Within GGA-PBEsol, a neutral N vacancy defect (next to 2 B) in ordered Ga<sub>0.5</sub>Al<sub>0.5</sub>BN<sub>2</sub> [Amm2] (32-atom host supercell) is found to have a net spin magnetization integrated over the cell of 1 μ_B and a maximum atom-resolved spin moment of 0.079 μ_B.
ordered LaAl<sub>0.5</sub>Ga<sub>0.5</sub>O<sub>3</sub> [R-3] was studied in GGA-PBEsol, where its effective mass of electrons equals 1.85 mₑ.
Within GGA-PBE, a neutral Ga antisite on the Al site (site 1 of 3) in ordered Ga<sub>0.25</sub>Al<sub>0.75</sub>N [P3m1] (supercell size: 32 atoms, reference: pure elements) (remark: doubtful: it includes the strain energy of another functional's geometry) is found to have a ΔE<sub>f</sub> of 2.06 eV.
Ta<sub>4</sub>BC [I422] was studied in DFT-LDA, where its electronic density of states near the Fermi level (within about 0.4 eV) equals 0.439 states/eV per atom.
Within r²SCAN+rVV10, Si substituting for As in zinc-blende AlAs [F-43m] (1 in 27) (remark: doubtful) is found to have a net spin magnetization integrated over the cell of 0.249 μ_B and a maximum atom-resolved spin moment of 0.031 μ_B.
Within DFT-LDA, a neutral Sb vacancy defect (next to 3 Al and 1 Ga) in Al<sub>5</sub>GaAs<sub>2</sub>Sb<sub>4</sub> [C2] (36-atom host supercell) (remark: doubtful) is found to have a net spin magnetization integrated over the cell of 0.496 μ_B and a maximum atom-resolved spin moment of 0.040 μ_B.
IrCuAl<sub>4</sub> [I422] was studied in r²SCAN, where its unit-cell edge length a equals 6.025 Å and its lattice constant c equals 4.957 Å.
A sheet of MoSSe [P-3m1] (1 layer) was studied in rVV10 (remark: doubtful), where its VBM depth below vacuum equals 5.38 eV.